formula & case & method & remark & result \\
\hline
polar o-Hf$_{0.5}$Zr$_{0.5}$O$_2$ co-doped on the cation sublattice with Ba (6.25%) and Nb (12.5%) & zero pressure, one Hf$_{13}$Zr$_{13}$Nb$_4$Ba$_2$O$_{64}$ SQS & HSE & not checked against measurements & calculated electronic band gap (counting any defect levels) 4.15 eV \\
In-doped rutile TiO$_2$ with 1 In replacing Ti and 1 interstitial H per 16 formula units & lowest in energy of the arrangements tried, cell shape and volume relaxed, space group P1 & r2SCAN+rVV10 & not checked against measurements; the rutile cell can't hold a distortion that may lower it & calculated electronic band gap 2.32 eV \\
WS$_2$ stack of 6 layers with layer stacking AbA BcB CaC AbA CaC BcB, sites lettered from the bottom & bottom-up stacking notation, uppercase anions & rev-vdW-DF2 with spin-orbit coupling & not checked against measurements & calculated electronic band gap 0.90 eV \\
antipolar Pbca ZrO$_2$ co-doped with 6.25% Al on the cation sublattice and 3.12% H on the anion sublattice & zero pressure, one Zr$_{30}$Al$_2$O$_{62}$H$_2$ SQS & HSE06 on r2SCAN+rVV10 geometries & not checked against measurements & calculated electronic band gap (counting any defect levels) 5.26 eV \\
zinc- and tungsten-codoped wurtzite GaN, with 12.5% and 4.17% of cation sites occupied, respectively & zero external stress, single Ga$_{40}$Zn$_6$W$_2$N$_{48}$ SQS cell, concerted ferroelectric switching via layered hexagonal geometry & HSE06 on r2SCAN+rVV10 geometries & - & calculated electronic band gap (at the transition state) 2.17 eV \\
germanium and tin co-doped ZrO$_2$, monoclinic P21/c polymorph, 6.25% and 6.25% of cation sites respectively & zero pressure, one Zr$_{28}$Ge$_2$Sn$_2$O$_{64}$ SQS & HSE06 on r2SCAN+rVV10 geometries & not checked against measurements & calculated electronic band gap (counting any defect levels) 5.19 eV \\
HfO$_2$ (polar orthorhombic Pca2₁) doped with Lu on 6.25% of the cation sublattice and charge-balanced by vacancies on 1.56% of O sites & (111) thin film under 0% biaxial strain, one quasirandom Hf$_{30}$Lu$_2$O$_{63}$ supercell & HSE06 on r2SCAN+rVV10 geometries & not checked against measurements & calculated electronic band gap (counting any defect levels) 4.96 eV \\
antipolar Pbca Hf$_{0.5}$Zr$_{0.5}$O$_2$ co-doped with 3.12% Sc on the cation sublattice and 1.56% F on the anion sublattice & zero pressure, one Zr$_{16}$Hf$_{15}$ScO$_{63}$F SQS & r2SCAN+rVV10 & not checked against measurements & calculated electronic band gap (counting any defect levels) 4.52 eV \\
Si-doped layered hexagonal AlN with charge-compensating cation vacancies (Si on 6.25%, vacancies on 2.08% of cation sites), layers held flat & film constrained in plane to the (0001) net of the wurtzite phase, equibiaxial strain 0%, alloy modeled by one Al$_{44}$Si$_3$N$_{48}$ SQS & HSE06 on r2SCAN+rVV10 geometries & this method missed its lab check & calculated electronic band gap (counting any defect levels) 4.64 eV \\
wurtzite ZnS with Mg on 8.33% of the cation sites & stress-free, one quasi-random Zn44Mg4S48 cell, uniform polarization reversal through the layered hexagonal structure & HSE06 on r2SCAN+rVV10 geometries & - & calculated electronic band gap (at the transition state) 2.69 eV \\
perovskite CaTiO3 with 1 Zn for Ti and 2 Ta for Ti in 8 formula units & lowest arrangement found, stress-free, space group P1 & DD-PBE0 on r2SCAN+rVV10 geometries & not checked against measurements & calculated electronic band gap 3.40 eV \\
polar orthorhombic (Pca21) ZrO2 with In on 6.25% of the cation sites and compensating vacancies on 1.56% of the O sites & clamped to the polar phase's (111) plane at -2% biaxial strain, in its own lowest orientation, one quasi-random Zr30In2O63 cell & HSE06 on r2SCAN+rVV10 geometries & not checked against measurements & calculated electronic band gap (counting any defect levels) 4.96 eV \\
sphalerite-structure GaN:Cr (16.7 at.% of cations) & zero pressure, one Ga$_{40}$Cr$_8$N$_{48}$ SQS & DFT-LDA & the same calculation in HSE06 missed its lab check; a structure has almost no gap, so the k-mesh may be too coarse & calculated electronic band gap (counting any defect levels) 0.00 eV \\
Y/W co-doped tetragonal HfO$_2$ (P42/nmc) with 6.25% Y and 3.12% W on the cation sites & zero pressure, one Hf$_{29}$Y$_2$WO$_{64}$ SQS & GGA-PBEsol & not checked against measurements; the tetragonal cell is distorted, and is tetragonal only on average; the atoms moved further after the cell was relaxed, which leaves some stress & calculated electronic band gap (counting any defect levels) 2.92 eV \\
perovskite BaTiO$_3$ with 6 Ba replaced by Ca and 6 Ti by Hf in a supercell of 8 formula units & single special quasirandom structure, fully relaxed (zero stress), SG Cc & DD-PBE0 on r2SCAN+rVV10 geometries & not checked against measurements & calculated electronic band gap 5.26 eV \\
charge-compensated Cr-doped tetragonal HfO$_2$ (P42/nmc) with Cr on 12.5% of cation sites and vacancies on 3.12% of O sites & zero pressure, one Hf$_{28}$Cr$_4$O$_{62}$ SQS & HSE06 on r2SCAN+rVV10 geometries & not checked against measurements; the tetragonal cell is distorted, and is tetragonal only on average & calculated electronic band gap (counting any defect levels) 3.20 eV \\
zb-GaN:Zn,Sn with Zn on 25% and Sn on 25% of cation sites & zero pressure, one Ga$_{24}$Zn$_{12}$Sn$_{12}$N$_{48}$ SQS & HSE06 on r2SCAN+rVV10 geometries & this method missed its lab check & calculated electronic band gap (counting any defect levels) 1.22 eV \\
AlN, layered hexagonal, buckling suppressed by constraint, cation-site dopants Be (16.7%) and Ge (16.7%) & zero pressure, one Al$_{32}$Be$_8$Ge$_8$N$_{48}$ SQS & HSE06 on r2SCAN+rVV10 geometries & this method missed its lab check & calculated electronic band gap (counting any defect levels) 3.04 eV \\
van der Waals bilayer of WSSe in AbA BcB registry with the S sides of its two S-W-Se layers facing each other & anion sites in capitals, lowest plane first, at a biaxial strain of -2% & HSE06 on r2SCAN+rVV10 geometries & not checked against measurements & calculated electronic band gap 1.85 eV \\
antipolar Pbca HfO$_2$ co-doped with 6.25% Al on the cation sublattice and 3.12% H on the anion sublattice & zero pressure, one Hf$_{30}$Al$_2$O$_{62}$H$_2$ SQS & HSE06 on r2SCAN+rVV10 geometries & not checked against measurements & calculated electronic band gap (counting any defect levels) 5.85 eV \\
wurtzite GaN with In on 16.7% of the cation sites & (0001) film at +3% biaxial strain, one quasi-random Ga40In8N48 cell, lowest unconstrained path found for polarization reversal in 48 formula units & HSE06 on r2SCAN+rVV10 geometries & - & calculated electronic band gap (at the transition state) 2.26 eV \\
HfO$_2$ (polar orthorhombic Pca2₁) doped with Be on 3.12% of the cation sublattice and charge-balanced by vacancies on 1.56% of O sites & (001) film, -2% biaxial strain, one Hf$_{31}$BeO$_{63}$ SQS, lowest-barrier unconstrained switching path found, 32 f.u. & HSE06 on r2SCAN+rVV10 geometries & - & calculated electronic band gap (at the transition state) 5.09 eV \\
rocksalt-structured MgO/ZnO superlattice with (001) interfaces & alternating 2 and 2 cation layers, stress-free, space group P4/nmm & r2SCAN+rVV10 & not checked against measurements & calculated electronic band gap 2.74 eV \\
Pca2₁ ZrO$_2$ with 3.12% La on cation sites and 1.56% H on anion sites & zero pressure, single Zr$_{31}$LaO$_{63}$H SQS realization, uniform (no nucleation or domain walls) switching via Pbcm with through-plane O displacement past the cations & HSE06 on r2SCAN+rVV10 geometries & - & calculated electronic band gap (at the transition state) 5.47 eV \\
strontium-doped ZrO$_2$, antipolar orthorhombic phase (Pbca), 6.25% of cation sites doped, 3.12% of oxygen sites vacant as compensation & epitaxial constraint: polar phase (111), biaxial strain +2%, orientation of lowest energy for this phase, 1 SQS, Zr$_{30}$Sr$_2$O$_{62}$ & HSE06 on r2SCAN+rVV10 geometries & not checked against measurements & calculated electronic band gap (counting any defect levels) 5.28 eV \\
ZrO$_2$ in the monoclinic P21/c phase with Al on 12.5% of the cation sites, charge-compensating O vacancies on 3.12% of the O sites and the dopants clustered together on neighbouring sites & Zr$_{28}$Al$_4$O$_{62}$ cell at its equilibrium lattice parameters & r2SCAN+rVV10 & not checked against measurements & calculated electronic band gap (counting any defect levels) 4.00 eV \\
antipolar Pbca-HfO$_2$ with 6.25% of the host cations replaced by strontium and 6.25% by molybdenum & zero pressure, one Hf$_{28}$Sr$_2$Mo$_2$O$_{64}$ SQS & r²SCAN & not checked against measurements & calculated electronic band gap (counting any defect levels) 1.94 eV \\
rock-salt-structured MgO with 4 Sc-for-Mg substitutions and 2 Mg vacancies among 16 formula units & most stable configuration found, cell and ions fully relaxed, C2/m symmetry & DFT-LDA & not checked against measurements & calculated electronic band gap 4.35 eV \\
La/Nb co-doped tetragonal ZrO$_2$ (P42/nmc) with 6.25% La and 6.25% Nb on the cation sites & epitaxial constraint: polar phase (001), biaxial strain 0%, orientation of lowest energy for this phase, 1 SQS, Zr$_{28}$La$_2$Nb$_2$O$_{64}$ & HSE06 on r2SCAN+rVV10 geometries & not checked against measurements & calculated electronic band gap (counting any defect levels) 4.84 eV \\
rock salt AlN with Zn on 12.5% of the cation sites and Ge on 12.5% of the cation sites & stress-free, one quasi-random Al36Zn6Ge6N48 cell & HSE06 on r2SCAN+rVV10 geometries & this method missed its lab check & calculated electronic band gap (counting any defect levels) 3.25 eV \\
wurtzite ZnO with Na on 4.17% of the cation sites and In on 4.17% of the cation sites & stress-free, one quasi-random Zn44Na2In2O48 cell, lowest unconstrained path found for polarization reversal in 48 formula units & HSE06 on r2SCAN+rVV10 geometries & - & calculated electronic band gap (at the transition state) 2.41 eV \\
polar o-ZrO$_2$ co-doped on the cation sublattice with Sc (12.5%) and Mo (6.25%) & zero pressure, one Zr$_{26}$Sc$_4$Mo$_2$O$_{64}$ SQS & HSE & not checked against measurements & calculated electronic band gap (counting any defect levels) 3.39 eV \\